MACE-MPA-0+D3(BJ) (machine-learned potential) predicts that NaAg3ZrTe4 in P-43m has a heat of formation of -0.39 eV per atom.
DFT-HSE06 predicts that SrNiSi$_2$ in R-3m has a heat of formation of -0.56 eV per atom.